Calculated properties

Q: What does r2SCAN give for Zr2PtZn16 intermetallic (space group No. 160)?
A: The orbital-resolved DOS at EF for Zr 4d (eV⁻¹ per Zr atom) is 1.14, the orbital-resolved DOS at EF for Pt 5d (eV⁻¹ per Pt atom) is 0.23 and the orbital-resolved DOS at EF for Zn 3d (eV⁻¹ per Zn atom) is 0.007.

Q: What does r2SCAN give for Y4PdAg2Ga intermetallic (space group No. 166)?
A: The ρλ along the worst axis is 15.6 ×10⁻¹⁶ Ω m².

Task: estimate the r2SCAN result for Na2BrF8 (space group No. 12).
Answer: first-neighbor distance r(Br–F) 1.86 Å, shortest F–F bond length 2.00 Å and first-neighbor distance r(Na–F) 2.24 Å

Task: estimate the r2SCAN+rVV10 shifted to the HSE06 gap result for InSnO2F (space group No. 99).
Answer: refractive index n (λ → ∞) 2.09, high-frequency relative permittivity 4.36, index of refraction at 589 nm 2.18, static electronic birefringence 0.026, birefringence at 589 nm 0.001 and V-number 14

Task: estimate the r2SCAN result for Sc4Ni2Ru intermetallic (space group No. 166).
Answer: L* value 70, color coordinate a* -2, b* value -3 and CIE 1976 a,b chroma 4

Q: What does r2SCAN give for SrPdN (strontium palladium nitride) (space group No. 131)?
A: The V/N is 18.7 Å³ per atom.

Q: What does r2SCAN+rVV10 give for GaSiSe3 (space group No. 12)?
A: The mean atoms-in-molecules (AIM) charge on Ga is 0.78 e, the mean atoms-in-molecules (AIM) charge on Si is 2.14 e and the mean atoms-in-molecules (AIM) charge on Se is -0.97 e.

Q: What does r2SCAN give for Sr3Ca2Pt2 intermetallic (space group No. 12)?
A: The orbital-resolved DOS at EF for Sr 4d (eV⁻¹ per Sr atom) is 0.35, the orbital-resolved DOS at EF for Ca 3d (eV⁻¹ per Ca atom) is 0.18 and the orbital-resolved DOS at EF for Pt 5d (eV⁻¹ per Pt atom) is 0.053.

Task: estimate the r2SCAN result for Sr2Rh4SnBi3 intermetallic (space group No. 115).
Answer: per-atom electron population of the occupied Bi(6s) states 1.7, barycentre of the filled part of the Bi 6s band referenced to the Fermi energy -11.61 eV, per-atom electron population of the occupied Bi(6p) states 3.5 and barycentre of the filled part of the Bi 6p band referenced to the Fermi energy -3.48 eV

Task: estimate the r2SCAN result for Sc5Mn2Al4 (space group Pbam).
Answer: magnetic moment on the manganese atom 3.48 Bohr magnetons

Task: estimate the r2SCAN result for Y3RhPt2In2Ge (space group No. 38).
Answer: first-neighbor distance r(Rh–Ge) 2.50 Å, first-neighbor distance r(Rh–In) 2.80 Å, first-neighbor distance r(Pt–Ge) 2.84 Å, first-neighbor distance r(Y–Rh) 2.90 Å and first-neighbor distance r(Y–Pt) 2.94 Å

Q: What does r2SCAN give for Y3Mg3Pd2Cu intermetallic (space group No. 189)?
A: The Fermi-level density of states is 0.77 per eV per atom.

Task: estimate the HSE06 result for BaRh4S8 (barium rhodium sulfide) (space group No. 12).
Answer: theoretical Eg 1.63 eV

Q: What does r2SCAN+rVV10 give for C2H2N10Rb2 (space group P21/c)?
A: The per-atom electron population of the occupied Rb(4p) states is 6.0, the occupied Rb 4p band centre relative to the VBM is -9.19 eV, the per-atom electron population of the occupied C(2p) states is 2.1, the occupied C 2p band centre relative to the VBM is -5.96 eV, the per-atom electron population of the occupied N(2p) states is 3.4 and the occupied N 2p band centre relative to the VBM is -4.03 eV.

Q: What does r2SCAN+rVV10 give for KYMgCl6 (potassium yttrium magnesium chloride) (space group No. 163)?
A: The me* (∥ ab) is 2.4 m_0 and the me* along c is 20 m_0.

Q: What does r2SCAN+rVV10 give for C13H13FN2OS (space group No. 2)?
A: The V/N is 10.3 Å³ per atom.